Computed values

Crystal, experimental value, Theory, Formation energy from the elements [eV/atom]
ammineite (Cl2CuH6N2), Cl2CuH6N2 (phase not stated): formation enthalpy = -491 kJ/mol (single crystal), r²SCAN+rVV10, -0.61